Simulation summary

Crystal & Symmetry & System & Method & Remark & Substitution energy E$_{sub}$ [eV] \\
\hline
hafnium iridium arsenide (Hf$_{4}$IrAs) & P4/mcc & P$_{\mathrm{As}}$ defect, on 1 of 4 sublattice sites & HSE & - & -0.34 \\
lanthanum aluminum silicide (La$_{2}$AlSi) & Pmc2$_{1}$ & Ge$_{\mathrm{Si}}$ defect, on 1 of 8 sublattice sites & HSE & - & -0.31 \\
Ca$_{2}$AsH & Cmcm & Pb$_{\mathrm{Ca}}$ defect (12-fold site), on 1 of 16 sublattice sites & r2SCAN+rVV10+SOC & doubtful: it includes the strain energy of another functional's geometry & 3.02 \\
strontium ruthenium cobalt germanide (Sr$_{2}$RuCo$_{3}$Ge$_{4}$) & C222 & Au$_{\mathrm{Co}}$ defect (site 2 of 3), on 1 of 9 sublattice sites & r²SCAN & doubtful & -0.28 \\
ordered BeSe$_{0.5}$Te$_{0.5}$ & I$\bar{4}$2d & S$_{\mathrm{Se}}$ defect, on 1 of 16 sublattice sites & HSE & - & -0.31 \\
Ga3NPAs & Cm & S substituting for As (site 1 of 2), 1 in 6 & GGA-PBEsol & - & -0.46 \\
ordered Hf$_{0.5}$Zr$_{0.5}$V$_{2}$ & F$\bar{4}$3m & Ti$_{\mathrm{Hf}}$ defect, on 1 of 4 sublattice sites & vdW-DF3-opt2 & - & 0.22 \\
silver aluminum sulfide (AgAlS$_{2}$) & P3m1 & Hf$_{\mathrm{Ag}}$ defect, on 1 of 9 sublattice sites & HSE & doubtful: it includes the strain energy of another functional's geometry & 1.11 \\
A15 Mo3Si & Pm-3n & Na substituting for Mo, 1 in 24 & r²SCAN & - & 3.41 \\
triclinic CaSi$_{2}$O$_{5}$ & - & Sn$_{\mathrm{Si}}$ defect (site 5 of 5), on 1 of 8 sublattice sites & HSE & - & 5.45 \\
Co$_{5}$B$_{2}$P & Fmmm & Pd$_{\mathrm{Co}}$ defect (4-fold site), on 1 of 20 sublattice sites & GGA-PBEsol & doubtful: it relaxed to a cell whose proportions differ from the given one's by over 8% & 1.26 \\
PbS & P21/m & Al substituting for Pb (6-fold site), 1 in 16 & r²SCAN & - & -0.41 \\
ZnP$_{2}$O$_{4}$H$_{4}$ & Pmma & F$_{\mathrm{O}}$ defect (2-fold site), on 1 of 16 sublattice sites & HSE06+D3(BJ) & - & 2.55 \\
Pt-Ag compound PtAg$_{3}$ & Pm$\bar{3}$m & Ca$_{\mathrm{Ag}}$ defect, on 1 of 24 sublattice sites & PET-OMAD-S (machine-learned potential) & - & -1.49 \\
scandium silicide (Sc$_{5}$Si$_{3}$) & P6$_{3}$/mcm & Ni$_{\mathrm{Si}}$ defect, on 1 of 12 sublattice sites & r²SCAN & - & 1.73 \\
Ta4Cr3 & Cmmm & V substituting for Ta (15-fold site), 1 in 16 & GGA-PBEsol & - & 0.60 \\
InAsS$_{4}$ & I$\bar{4}$ & Cd$_{\mathrm{In}}$ defect, on 1 of 5 sublattice sites & SevenNet-l3i5 (machine-learned potential) & - & 0.84 \\
CsP3Zn4 & P4/mmm & Se-on-P substitution (Se_P) (8-fold site), 1 in 12 & AM05 & doubtful & 0.41 \\
tantalum tungsten molybdenum sulfide (Ta$_{2}$WMoS$_{8}$) & Imm2 & As$_{\mathrm{S}}$ defect (site 4 of 4), on 1 of 16 sublattice sites & r²SCAN & doubtful: it includes the strain energy of another functional's geometry & 1.96 \\
kesterite copper zinc germanium sulfide & I$\bar{4}$ & Re$_{\mathrm{Cu}}$ defect (site 1 of 2), on 1 of 10 sublattice sites & GGA-PBEsol & - & 3.52 \\
La-Y-Pt compound La$_{3}$YPt$_{8}$ & Cm & Ag$_{\mathrm{Pt}}$ defect (site 1 of 4), on 1 of 24 sublattice sites & GGA-PBEsol & - & 1.42 \\
Ti$_{5}$Mo$_{3}$C$_{2}$N$_{2}$ & C2 & B$_{\mathrm{C}}$ defect (next to 3 Mo and 3 Ti), on 1 of 6 sublattice sites & GGA-PBEsol & - & 0.70 \\
Sc-Rh-Pt compound Sc$_{3}$RhPt$_{3}$ & R$\bar{3}$ & Au$_{\mathrm{Rh}}$ defect (14-fold site), on 1 of 4 sublattice sites & r2SCAN+rVV10 & - & -0.16 \\
niobium molybdenum boride (NbMoB$_{2}$) & Amm2 & vanadium-on-niobium substitution, on 1 of 7 sublattice sites & BEEF-vdW & doubtful: it includes the strain energy of another functional's geometry & 0.10 \\